Calculated properties

formula	space group	system	functional	remark	computed smallest direct gap [eV]
Ruddlesden-Popper barium orthoplumbate	-	-	HSE06@PBE	-	3.104
trigonal ScAl3O6	No. 164	ε_biax = -1% in the (0001) plane	GW (G₀W₀@PBE)	-	6.663
tetragonal KAgO	No. 139	-	DFT (PBEsol)	-	1.677
orthorhombic lead zirconate titanate 50/50	No. 25	ε_biax = +3.6% in the (001) plane	PBEsol0	-	4.338
trigonal Ba3HfSn2O9	No. 164	-	r2SCAN meta-GGA	-	3.548
trigonal GeBi3SbTe7	No. 156	-	HSE03	doubtful: the step to a band edge, which was taken from another method's bands, may not hold here	0.527
monoclinic Ge4STe3	No. 6	-	HSE06@PBE	-	0.679
hexagonal WMo3Te8	No. 187	-3% [11-20] uniaxial strain	optB86b-vdW	-	1.058
hexagonal KPbCO3F	No. 187	-	vdW-DF-cx	-	3.756
Zn5S3Se2	Cm	-	WC	-	1.414
orthorhombic ZnIn2S2Se2	No. 35	-	r2SCAN meta-GGA	-	1.576
monoclinic Y4AsO4Cl	No. 10	-1% [010] uniaxial strain	PBE0@PBE	-	2.613